First-principles data

With rev-vdW-DF2, we obtain for Sn4S5Te3 [P3m1] a mean atomic volume of 26.1 A^3/atom.